Simulation summary

Crystal  Space group  Theory  Result
Sn<sub>6</sub>PbSi<sub>3</sub>  No. 160  PBEsol  softest optical mode frequency at q = 0 (negative if unstable) 20.69 cm⁻¹
TiSi<sub>3</sub>C<sub>4</sub>  No. 156  HSE06  calculated minimum direct band gap 2.174 eV
KCsAl<sub>2</sub>Si<sub>2</sub>  No. 99  mBEEF  cell volume per atom 29.3 A^3/atom
VAu<sub>7</sub>  No. 225  PET-OMat-S (machine-learned potential)  G<sub>Hill</sub> 16.26 GPa; VRH Young's modulus 46.84 GPa; stiffness matrix element C11 144.4 GPa; stiffness matrix element C12 125.0 GPa; stiffness matrix element C44 22.94 GPa; Hill-averaged Poisson ratio 0.441